Simulation summary

According to PET-OMat-S (machine-learned potential), SnSi2Ge3 (C2221) has a shear modulus (Hill average) of 41.59 GPa, a Young's modulus (Hill average) of 101.5 GPa, a Poisson's ratio (Hill average) of 0.221, a Vickers hardness (empirical estimate) of 6.280 GPa, a longitudinal speed of sound in a polycrystal of 5.087 km/s and a transverse speed of sound in a polycrystal of 3.046 km/s.
At the MACE-MPA-0 (machine-learned potential) level, Ba2Ag6In (P-3m1) shows a shear modulus (Hill average) of 12.52 GPa, a Young's modulus (Hill average) of 33.79 GPa, an elastic constant C11 of 48.36 GPa, an elastic constant C12 of 28.08 GPa, an elastic constant C13 of 31.88 GPa and an elastic constant C33 of 58.29 GPa.